We ran r²SCAN+rVV10 on RbSF5 [Pnma, #62] and found that its compression modulus is 20 GPa.